Simulation summary

TlHgInBrCl5 in P1 / DFT (r2SCAN) / V/N: 31 Å^3/atom
CaAg<sub>2</sub>S<sub>2</sub>(11-20) slab in P-3m1, no. 164, thickness t = 6.2 Å / HISS / ionization potential (IP): 5.6 eV
ZnAl3 in C2/m, (010) surface, 4.2 Å film / hybrid DFT (HSE06) (remark: doubtful: it includes the strain energy of another functional's geometry) / γ<sub>surf</sub>: 1.0 J/m²
Sr<sub>4</sub>SnP(101) slab in P4/mmm, no. 123, thickness t = 13.1 Å / HSE12 (remark: doubtful: it includes the strain energy of another functional's geometry) / γ<sub>surf</sub>: 0.4 J/m²
NaSr2Ta3O9 in P-3m1, neutral Na-on-Sr antisite, 30-atom cell, from the pure elements / DFT (r2SCAN) / formation energy E<sub>f</sub>: 1.2 eV
Nb<sub>4</sub>B<sub>2</sub>SnGe in P-6m2, no. 187, neutral Sn<sub>Ge</sub> defect, 32-site supercell, all Δμ = 0 relative to the elemental phases / hybrid DFT (HSE06) (remark: doubtful: it includes the strain energy of another functional's geometry) / formation energy E<sub>f</sub>: 0.8 eV
Nb<sub>3</sub>Mo<sub>5</sub> in Im-3m, no. 229 / DFT (LDA) / average DOS within approximately ±0.4 eV of the Fermi level: 0.573 states/eV per atom
Hf3VZn8 in Cm, Ga substituting for Zn (site 2 of 4), 1 in 24 / hybrid DFT (HSE06) / average DOS within approximately ±0.4 eV of the Fermi level: 0.348 states/eV per atom / near-E<sub>F</sub> spin polarization: -5.06 % / total magnetic moment per cell: 3.763 Bohr magnetons / largest single-site spin moment (m<sub>max</sub>): 2.841 Bohr magnetons
Fe<sub>12</sub>CoGe<sub>3</sub> in Pm-3m, no. 221 / PBEsol+DMFT / highest long-lived on-site d-electron moment in the paramagnetic (PM) phase: 2.227 Bohr magnetons / largest instantaneous d-electron local moment: 2.540 Bohr magnetons
HfNb<sub>2</sub>CN<sub>2</sub>(110) slab in I4mm, no. 107, thickness t = 6.7 Å / HISS / calculated VBM–CBM gap: 0.0 eV
La<sub>6</sub>CO<sub>5</sub> in C2/m, no. 12, neutral V<sub>O</sub> defect (site 1 of 3), 36-site supercell / DFT-PBEsol / average DOS within approximately ±0.4 eV of the Fermi level: 0.444 states/eV per atom
Ca<sub>2</sub>MnBr<sub>6</sub>, Te<sub>Br</sub> defect (next to 2 Ca and 1 Mn) in a sheet, substituted fraction x = 1/18 / DFT (r2SCAN) / calculated widest band gap in the vicinity of the Fermi level: 1.729 eV / calculated electronic gap between occupied and empty levels: 0.573 eV
Y<sub>2</sub>CuTe(100) slab in Cmcm, no. 63, thickness t = 8.1 Å / hybrid DFT (HSE06) / calculated VBM–CBM gap: 0.0 eV
Al<sub>5</sub>NP<sub>3</sub>As(010) slab in Imm2, no. 44, thickness t = 7.5 Å / PET-OMat-S (machine-learned potential) / γ<sub>surf</sub>: 0.8 J/m²
Cu<sub>2</sub>ZnI<sub>4</sub> in P-42m, no. 111, neutral V<sub>Zn</sub> defect, 28-site supercell / DFT (r2SCAN) / mean outward relaxation of the nearest neighbours around the defect: -0.053 angstrom / maximum atomic displacement in the host lattice: 0.104 angstrom
trigonal AlInGa2O6 in P31, no. 144 / DFT (r2SCAN) / mass density: 4.382 g/cm3 / average nearest-neighbor distance: 1.851 angstrom / lattice parameter a: 5.794 angstrom / c lattice constant: 14.75 angstrom / mean In–neighbor distance (5 nearest neighbors): 2.118 angstrom / mean Al–neighbor distance (5 nearest neighbors): 1.868 angstrom